DFT results

[HSE06-D3(BJ)//r2SCAN+rVV10 with a CCSD(T) cluster correction] a-SiO2 with 4.1 Si-CH3 groups/nm², etch step (*O)3Si(CH3) + H2O(g) → (*O)2Si(CH3)(OH) + *OH (H2O breaking the Si-O back bond), Si site, reactant r(Si-O) = 1.62, 1.64, 1.67 Å and r(Si-C) = 1.85 Å, rupture of the 1.62 Å bond, A_cell = 1.45 nm² (remark: not checked against measurements; one patch of a glass that a learned potential made; one site of one small amorphous model): adsorption energy E_ads before reaction (negative = exothermic) = -0.33 eV
[DFT-LDA] Ce-substituted ZrO2 with the tetragonal P42/nmc structure and an Ce cation fraction of 12.5%, in-plane cell vectors of the polar phase's (001) plane scaled by 0% biaxial strain, own orientation of lowest energy, one special quasi-random Zr28Ce4O64 cell (remark: not checked against measurements): computed band gap (counting any defect levels) = 2.37 eV
[DFT-LDA] La-doped polar orthorhombic Hf0.5Zr0.5O2 (Pca2₁) with La on 6.25% of cation sites and charge-compensating vacancies on 1.56% of O sites, in-plane cell vectors of the polar phase's (111) plane scaled by +1% biaxial strain, own orientation of lowest energy, one special quasi-random Hf15Zr15La2O63 cell (remark: not checked against measurements): smallest pseudocubic lattice constant = 5.044 Å, pseudocubic lattice parameter b_pc, with a_pc ≤ b_pc ≤ c_pc = 5.078 Å, largest pseudocubic lattice parameter = 5.242 Å
[r2SCAN-D4//ωB97X-D3(BJ)] gaseous SiF(OH), name: fluoro(hydroxo)silicon (remark: not checked against measurements; more diffuse functions might bind the anion more; the ion is at best metastable): adiabatic electron affinity (AEA) = 0.14 eV, vertical detachment energy (VDE) of the anion = 0.36 eV
[HSE06 on r2SCAN+rVV10 geometries] rutile TiO2, (100) film clamped to the lattice of MoO2, space group C2 (remark: not checked against measurements): computed band gap = 3.65 eV
[r²SCAN] ZnO (P63mc) with H on 2.08% of the O sites (8.8×10²⁰ cm⁻³), periodic array of neutral dopants, at the undoped r2SCAN lattice, a competing form, site symmetry m (remark: not checked against measurements): energy above the ground-state defect configuration with 3m site symmetry = 0.00 eV, mean NN distance d_NN of H = 2.030 Å, minimum nearest-neighbor bond length d_min of H = 1.942 Å, maximum nearest-neighbour distance of H = 2.252 Å, magnitude of the H off-centring from the lattice site = 0.10 Å
[r2SCAN+rVV10] bis(N,N'-diisopropylacetamidinato)iron adsorbed on bare Cu(111), molecular adsorption, coverage 0.67 nm⁻² (remark: partly dissociated, with a bond stretched by over 18%): Q_Bader(adsorbate), net = -0.07 e, ΔΦ = -1.44 eV, absolute net spin population of the adsorbate from Hirshfeld analysis = 3.81 μ_B
[GGA-PBEsol] wurtzite AlN in P63mc, C on N's site, charge -1: C-Al bond length (3 nearest Al atoms) = 1.89 Å, harmonic carbon–aluminum stretch constant for the 3 closest aluminum atoms = 13.4 eV/Å², C–Al distance (4th nearest Al atom) = 1.91 Å, bond-stretching force constant k between C and its 4th closest Al atom = 11.4 eV/Å²
[HSE06 ΔSCF on r2SCAN+rVV10 geometries] bare β-Si3N4(0001), surface Si atom (bonded to 3 N, and to Cl of the adsorbate; 0.3 Å below the adsorbate-free surface's top heavy atom) beside intact adsorbed AlMe2Cl, coverage 0.67 per nm² (remark: its lab check passed, but had no case like this; the surface is metastable, as it has a lower form; at best metastable, as a reacted form is lower): Si 2p3/2 core-level binding energy (CLBE, from the surface's pre-adsorption vacuum level, aligned to one measured peak) = 108.28 eV, E_B(Si 2p3/2) − E_B(substrate Si 2p3/2) = 1.47 eV
[r2SCAN+rVV10] Cu_4 on single-layer MoTe2, lowest in energy among the flat-lying isomers: shortest Cu-Cu distance in the cluster = 2.27 Å, shortest bond length to surface Te = 2.50 Å, total Bader charge of the cluster = 0.10 e, Σm_Hirshfeld over the cluster atoms (spin only) = 0.0 μ_B, E_adh, frozen free-cluster reference (positive = bound) = 2.70 eV
[DD-r2SCAN] 4H-carborundum in P6_3mc, Mn_Si, hexagonal Si site, spin moment 2 μB in charge state +1 and 3 μB in charge state 0 (remark: such values missed their lab check): emission bandwidth at 0 K for electron capture by a center of charge +1 = 0.42 eV, photoluminescence linewidth at 0 K for recombination of a valence-band hole with the defect in charge state 0 = 0.37 eV
[r2SCAN+rVV10] Sc-doped polar orthorhombic HfO2 (Pca2₁) with Sc on 6.25% of cation sites and charge-compensating vacancies on 1.56% of O sites, film orientation (111), +2% biaxial strain, Hf30Sc2O63 simulation cell, one quasi-random structure: Q_Bader(Sc), mean = 2.12 e, Q_Bader(Hf), mean = 2.73 e, Q_Bader(O), mean = -1.37 e